Computed values

Formula & Space group & Case & Theory & Remark & Result \\
\hline
Al & Fm$\bar{3}$m, cubic & pure shear stress on the (001) plane in the [110] direction & RPBE & past the first instability in r2SCAN & shear stress (true) at 21% applied shear strain 4.67 GPa; shear stress (true) at 24.5% applied shear strain 4.62 GPa; shear stress (true) at 28% applied shear strain 4.35 GPa \\
MgO & Fm$\bar{3}$m, cubic & pure shear stress on the (110) plane in the [001] direction & RPBE & past the first instability in r2SCAN & shear stress (true) at 31.5% applied shear strain 37.5 GPa; shear stress (true) at 35% applied shear strain 36.8 GPa; shear stress (true) at 38.5% applied shear strain 31.2 GPa \\
Si & Fd$\bar{3}$m, cubic & ordered alloy formed by replacing 1 out of every 8 Si atoms with As, charge-neutral Si$_{7}$As cell with P$\bar{4}$3m symmetry, sheared on the (111) plane in the [11$\bar{2}$] direction, remaining stresses relaxed to zero & RPBE & - & shear stress (true) at 1.4% applied shear strain 0.37 GPa; shear stress (true) at 3.5% applied shear strain 0.82 GPa; shear stress (true) at 7% applied shear strain 1.34 GPa; shear stress (true) at 10.5% applied shear strain 1.95 GPa; shear stress (true) at 14% applied shear strain 2.52 GPa; shear stress (true) at 17.5% applied shear strain 3.20 GPa \\
GaN & P6$_{3}$mc, hexagonal & wurtzite phase, under pure shear stress on the (11$\bar{2}$2) plane in the [$\bar{1}$$\bar{1}$23] direction & DFT (PBEsol) & - & shear stress (true) at 1.4% applied shear strain 1.68 GPa; shear stress (true) at 3.5% applied shear strain 4.16 GPa; shear stress (true) at 7% applied shear strain 8.07 GPa; shear stress (true) at 10.5% applied shear strain 11.6 GPa; shear stress (true) at 14% applied shear strain 14.6 GPa; shear stress (true) at 17.5% applied shear strain 17.0 GPa \\
AlN & P6$_{3}$mc, hexagonal & wurtzite phase, under pure shear stress on the (10$\bar{1}$0) plane in the [$\bar{1}$2$\bar{1}$0] direction & RPBE & - & shear stress (true) at 21% applied shear strain 17.8 GPa; shear stress (true) at 23.1% applied shear strain 18.0 GPa; shear stress (true) at 24.5% applied shear strain 17.9 GPa; shear stress (true) at 26.2% applied shear strain 17.5 GPa; shear stress (true) at 28% applied shear strain 16.7 GPa \\
C & Fd$\bar{3}$m, cubic & sheared along [11$\bar{2}$] on the (111) plane with hydrostatic pressure held at 8 GPa, remaining stresses relaxed, stress and strain referenced to the hydrostatically compressed crystal & r2SCAN meta-GGA & - & shear stress (true) at 34.1% applied shear strain 99.2 GPa \\
NTa & Fm$\bar{3}$m, cubic & pure shear stress on the (001) plane in the [110] direction & r2SCAN meta-GGA & in r2SCAN the structure is unstable, or nearly so, even before it's strained & shear stress (true) at 16.6% applied shear strain 7.70 GPa; shear stress (true) at 17.5% applied shear strain 7.81 GPa; shear stress (true) at 21% applied shear strain 9.59 GPa; shear stress (true) at 24.5% applied shear strain 12.6 GPa; shear stress (true) at 28% applied shear strain 16.1 GPa; shear stress (true) at 31.5% applied shear strain 19.5 GPa \\
CaF$_{2}$ & Fm$\bar{3}$m, cubic & CaF2-type, under pure shear stress on (001) along [100] & r2SCAN meta-GGA & past the first instability in r2SCAN & shear stress (true) at 24.5% applied shear strain 8.36 GPa; shear stress (true) at 28% applied shear strain 9.31 GPa; shear stress (true) at 31.5% applied shear strain 10.1 GPa; shear stress (true) at 35% applied shear strain 10.7 GPa; shear stress (true) at 38.5% applied shear strain 11.0 GPa; shear stress (true) at 42% applied shear strain 11.1 GPa \\
AsGa & F$\bar{4}$3m, cubic & ordered alloy formed by replacing 1 out of every 8 As atoms with Sb, charge-neutral Ga$_{8}$As$_{7}$Sb cell with F$\bar{4}$3m symmetry, sheared on the (111) plane in the [11$\bar{2}$] direction, remaining stresses relaxed to zero & r2SCAN meta-GGA & - & shear stress (true) at 42% applied shear strain 5.68 GPa; shear stress (true) at 45.5% applied shear strain 5.16 GPa \\
Ta & Im$\bar{3}$m, cubic & pure shear stress on the (123) plane in the [11$\bar{1}$] direction & RPBE & the structure may change to another form before the highest stress & shear stress (true) at 11.4% applied shear strain 4.46 GPa; shear stress (true) at 12.2% applied shear strain 4.57 GPa; shear stress (true) at 14% applied shear strain 5.17 GPa; shear stress (true) at 17.5% applied shear strain 6.93 GPa; shear stress (true) at 21% applied shear strain 8.53 GPa; shear stress (true) at 23.4% applied shear strain 9.03 GPa \\
Rh & Fm$\bar{3}$m, cubic & pure shear stress on the (111) plane in the [$\bar{1}$$\bar{1}$2] direction & DFT (PBEsol) & - & shear stress (true) at 1.4% applied shear strain 2.17 GPa; shear stress (true) at 3.5% applied shear strain 5.48 GPa; shear stress (true) at 7% applied shear strain 10.9 GPa; shear stress (true) at 10.5% applied shear strain 15.9 GPa; shear stress (true) at 14% applied shear strain 19.8 GPa; shear stress (true) at 17.5% applied shear strain 21.8 GPa \\
BN & F-43m & in shear on (111) along [1-10], other stresses relaxed & RPBE & - & shear stress (true) at 21% applied shear strain 59.2 GPa; shear stress (true) at 24.5% applied shear strain 65.2 GPa; shear stress (true) at 28% applied shear strain 69.6 GPa; shear stress (true) at 29.8% applied shear strain 70.2 GPa \\